Calculated properties

w-boron nitride in P6₃mc, No. 186 was studied in GLLB-SC, where its orientationally averaged effective hole mass (harmonic average) equals 1.010 m0. 3C-carborundum in F4̄3m, No. 216 (+1% uniaxial strain parallel to [110]) was studied in GFN1-xTB (tight binding), where its orientationally averaged effective hole mass (harmonic average) equals 0.724 m0, its E_strained − E_unstrained equals 1.221 meV per atom and its σ_uniaxial (tensile > 0) equals 3.464 GPa. As measured, unstrained SiC (3C, F-43m) has a hole mass of 0.45 m_e. Within DFT-PBEsol, chalcopyrite GaAlN₂ is found to have an orientationally averaged effective hole mass (harmonic average) of 0.532 m0, a polycrystalline shear modulus in the Voigt-Reuss-Hill approximation of 112.4 GPa, a Young's modulus (Voigt–Reuss–Hill average) of 282.8 GPa, an elastic stiffness c11 of 278.3 GPa and an elastic stiffness c12 of 152.4 GPa. matlockite-type SrFCl was studied in GLLB-SC (remark: doubtful), where its orientationally averaged effective hole mass (harmonic average) equals 1.648 m0. Within PBE+D3(BJ), CdTe (cadmium(II) telluride) (+0.5% (001) biaxial strain) is found to have an orientationally averaged effective hole mass (harmonic average) of 0.154 m0. Experiment gives unstrained CdTe (zincblende, F-43m) a hole mass of 0.66 m_e (77 K).